[DFT-r2SCAN] calcite-type InBO3 [R-3c], -1% uniaxial strain along [1-100]: electron effective mass = 0.44 mₑ
[HSE06+D3(BJ)] CCl2OS [P21/c]: calculated E_g = 4.40 eV
[DFT (LDA)] Pb2SiS4 [Ama2]: harmonic average of the effective mass of holes over crystal directions = 0.776 mₑ
[DFT-PBEsol] Cu2C3S3 [P-1]: a = 3.807 angstrom, unit-cell edge length b = 8.243 angstrom, unit-cell parameter c = 8.284 angstrom, density ρ = 3.750 g/cc, nearest-neighbor distance averaged over all atoms = 1.738 angstrom
[DFT-PBEsol] ordered In0.5Ga0.5As0.5Sb0.5 [P4/mmm]: volume = 23.2 A^3/atom
[DFT-HSE06] Ca3Al2S5Se [R3]: calculated E_g = 3.05 eV
[r2SCAN-L] ordered Mg0.5Zn0.5ZrPt2 [R3m], R3m order with 25% unlike pairs (remark: doubtful: it includes the strain energy of another functional's geometry): total energy with respect to the R-3m configuration with 100% unlike-atom pairs = 61.05 meV atom⁻¹
[SevenNet-l3i5 (machine-learned potential)] ordered In0.6Ga0.4P [C2]: volume = 24.1 A^3/atom
[DFT-PBEsol] Pt3Pb3STe5 [Cm]: density of states within about 0.4 eV of the Fermi energy = 0.363 states/eV per atom
[DFT-HSE06] IrCoNi2Al4 [I4mm]: calculated E_g = 0.00 eV
[r2SCAN+rVV10] Ir7Sn [Fm-3m] (remark: doubtful): density of states within about 0.2 eV of the Fermi energy = 0.691 states/eV per atom
[MS-B86bl] HfZrSiO6 [I4mm], on the lattice of HfZrTiO6: electron effective mass = 0.26 mₑ
[HSE06+D3] C4H5NO4S [P-1], +1.5% biaxial strain in the (001) plane: calculated minimum direct band gap = 5.027 eV
[DFT-r2SCAN] Co3Ni5 [P4/mmm]: magnetic moment = 1.13 μB per atom
[DFT-HSE06] Bi2LaGaO6 [R3]: heat of formation = -1.86 eV/atom
[HSE12] YTa3O9 [Pnma], on the lattice of LaTa3O9: calculated E_g = 4.63 eV
[DFT-PBEsol] Ru6Al5Sn [Cmmm]: heat of formation = -0.54 eV/atom
[BEEF-vdW] ordered Ta0.8Nb0.2Se2 [Cm]: calculated E_g = 0.00 eV
[GFN1-xTB (tight binding)] Nb8V [I4/mmm] (remark: without LO-TO splitting): top zone-centre optical mode = 220 1/cm
[vdW-DF2] NaLa2TlSe3S [P1]: calculated E_g = 1.70 eV
[DFT-PBEsol] Pd2Al [P6_3/mmc]: C33 = 294.9 GPa, C44 = 42.00 GPa, Poisson's ratio (Voigt–Reuss–Hill average) = 0.377, polycrystalline longitudinal sound velocity = 5.140 km/s, v_t (polycrystal) = 2.288 km/s, Debye temperature from elastic wave velocities = 316.9 K
[PET-OMAD-S (machine-learned potential)] CoIrPt4Al8 [C2/m], -1.6% biaxial strain in the (010) plane: volume = 14.5 A^3/atom
[GW (G0W0@HSE06)] CaIn2S4 [I422]: calculated E_g = 3.62 eV [observed: CaIn2S4 (Fd-3m): band gap 1.98 eV]
[TASK] ScNbN2 [P-3m1]: density of states within about 0.4 eV of the Fermi energy = 0.166 states/eV per atom